We ran Boltzmann transport at a constant relaxation time (r2SCAN's bands fitted to HSE06's, with spin-orbit coupling) on zinc-blende indium antimonide [F-43m] and found that its ratio of the best axis's peak power factor with electrons at 300 K to the worst axis's at that doping is 1.0, its ratio of the best axis's peak power factor with holes at 300 K to the worst axis's at that doping is 1.0 and its complexity factor with 10²⁰ holes per cm³ at 300 K is 1.6.